First-principles data

Within DFT-r2SCAN, TiPd4Sn (space group C2/m) is found to have a L* (CIELAB colour) of 79, a CIE a* of 2, a CIE b* of -5 and a chroma (C*ab) of 5.

TiVGaC (space group P-6m2) was studied in DFT-r2SCAN, where its L* (CIELAB colour) equals 76, its CIE a* equals 0.00, its CIE b* equals 1 and its chroma (C*ab) equals 1.

Within DFT-r2SCAN, MgPd9Te2 (space group P4/mmm) is found to have a L* (CIELAB colour) of 84, a CIE a* of 0.00, a CIE b* of 3 and a chroma (C*ab) of 3.

Within DFT-r2SCAN, Au2Zn3Sn2 (space group P6_3/mmc) is found to have a L* (CIELAB colour) of 88, a CIE a* of -1, a CIE b* of 0.00 and a chroma (C*ab) of 2.

Ni8P2S (space group C2/m) was studied in DFT-r2SCAN, where its L* (CIELAB colour) equals 79, its CIE a* equals 0.00, its CIE b* equals 7 and its chroma (C*ab) equals 7.

SrZnAl (space group Pnma) was studied in DFT-r2SCAN, where its L* (CIELAB colour) equals 83, its CIE a* equals -4, its CIE b* equals 8 and its chroma (C*ab) equals 9.

Within DFT-r2SCAN, Ba2Au3Ge (space group Pmm2) is found to have a L* (CIELAB colour) of 73, a CIE a* of 10, a CIE b* of 1 and a chroma (C*ab) of 10.

Ca2NiCu3 (space group P6_3/mmc) was studied in DFT-r2SCAN, where its L* (CIELAB colour) equals 82, its CIE a* equals 2, its CIE b* equals 7 and its chroma (C*ab) equals 7.